First-principles data

Calculations on ordered RuGe0.5Si0.5 [P2_1] (temperature: 600, bands: hse06, carriers: holes, doping: 19) with strained cells' stresses (r²SCAN) yield a longitudinal modulus used as AMSET input of 337 GPa. Calculations on Ba4Bi2Te [I-42d] (temperature: 900, bands: hse06, carriers: electrons, doping: 19) with strained cells' stresses (r²SCAN+rVV10) yield a longitudinal modulus used as AMSET input of 53 GPa. Calculations on ordered GaSb0.5P0.5 [I-42d] (temperature: 600, bands: hse06, carriers: electrons, doping: 19) with strained cells' stresses (r²SCAN+rVV10) yield a longitudinal modulus used as AMSET input of 131 GPa. Calculations on the zinc iridium selenide ZnIr2Se4 [Fd-3m] (temperature: 600, bands: hse06, carriers: electrons, doping: 19) with strained cells' stresses (r²SCAN+rVV10) yield a longitudinal modulus used as AMSET input of 164 GPa. With strained cells' stresses (r²SCAN+rVV10), we obtain for ordered Sn0.2Ge0.8Te [R3m] (temperature: 600, bands: hse06, carriers: electrons, doping: 19) a longitudinal modulus used as AMSET input of 72 GPa. With strained cells' stresses (r²SCAN), we obtain for WMoO6 [Pc] (temperature: 900, bands: hse06, carriers: electrons, doping: 19) a longitudinal modulus used as AMSET input of 97 GPa. Calculations on the silver indium aluminum telluride Ag2InAlTe4 [I-4] (temperature: 900, bands: hse06, carriers: electrons, doping: 19) with strained cells' stresses (r²SCAN) yield a longitudinal modulus used as AMSET input of 65 GPa. Calculations on scheelite-type PbWO4 (temperature: 900, bands: hse06, carriers: electrons, doping: 19) with strained cells' stresses (r²SCAN+U) yield a longitudinal modulus used as AMSET input of 111 GPa. Calculations on the copper sulfide Cu2S [P4_32_12] (temperature: 600, carriers: holes, doping: 19) with r2SCAN yield a longitudinal modulus used as AMSET input of 146 GPa. With strained cells' stresses (r²SCAN+rVV10), we obtain for CdSeS [P2_13] (temperature: 600, bands: hse06, carriers: holes, doping: 19) a longitudinal modulus used as AMSET input of 98 GPa. With strained cells' stresses (r²SCAN), we obtain for OsSb2 [Pnnm] (temperature: 300, bands: hse06, carriers: electrons, doping: 19) a longitudinal modulus used as AMSET input of 271 GPa. Calculations on the barium zinc arsenide BaZn2As2 [P-3m1] (temperature: 600, bands: hse06, carriers: electrons, doping: 19) with strained cells' stresses (r²SCAN) yield a longitudinal modulus used as AMSET input of 104 GPa. With strained cells' stresses (r²SCAN+rVV10), we obtain for PbSn2GeTe4 [Cm] (temperature: 600, carriers: electrons, doping: 19) a longitudinal modulus used as AMSET input of 64 GPa. With strained cells' stresses (r²SCAN), we obtain for MgHg3As16 [P1] (temperature: 600, bands: hse06, carriers: electrons, doping: 19) a longitudinal modulus used as AMSET input of 61 GPa. With strained cells' stresses (r²SCAN+rVV10), we obtain for ScGe2SbTe6 [R3] (temperature: 600, bands: hse06, carriers: electrons, doping: 19) a longitudinal modulus used as AMSET input of 47 GPa. Calculations on the thallium copper vanadium telluride TlCu2VTe4 [Cc] (temperature: 600, bands: hse06, carriers: holes, doping: 19) with strained cells' stresses (r²SCAN+rVV10) yield a longitudinal modulus used as AMSET input of 36 GPa. With strained cells' stresses (r²SCAN), we obtain for the sodium molybdenum oxide NaMoO2 [P-1] (temperature: 900, bands: hse06, carriers: electrons, doping: 19) a longitudinal modulus used as AMSET input of 299 GPa. Calculations on the yttrium bismuth oxide YBiO4 [P2/c] with strained cells' stresses (r²SCAN) yield a longitudinal modulus used as AMSET input of 187 GPa. With strained cells' stresses (r²SCAN), we obtain for Tl3Sc3Te2Se4 [C2/m] (temperature: 900, bands: hse06, carriers: electrons, doping: 19) a longitudinal modulus used as AMSET input of 75 GPa. Calculations on Cd4Sb4AsP3 [C2] (temperature: 600, bands: hse06, carriers: electrons, doping: 19) with strained cells' stresses (r²SCAN) yield a longitudinal modulus used as AMSET input of 73 GPa. With strained cells' stresses (r²SCAN+rVV10), we obtain for MgSb2Te4 [R-3m] (temperature: 600, bands: hse06, carriers: holes, doping: 19) a longitudinal modulus used as AMSET input of 59 GPa. With strained cells' stresses (r²SCAN+rVV10), we obtain for the hafnium tin selenide HfSn2Se4 [Pbam] (temperature: 900, bands: hse06, carriers: electrons, doping: 19) a longitudinal modulus used as AMSET input of 37 GPa. With strained cells' stresses (r²SCAN+rVV10), we obtain for MgGe3Te4 [R3m] (temperature: 600, bands: hse06, carriers: holes, doping: 19) a longitudinal modulus used as AMSET input of 80 GPa. Calculations on monoclinic Ga2O3 with strained cells' stresses (r²SCAN) yield a longitudinal modulus used as AMSET input of 288 GPa.